Simulation summary

Crystal; Space group; Case; Theory; Computed minimum direct band gap [eV]
HZO; #59; +3% uniaxial strain along [010]; PBE; 4.071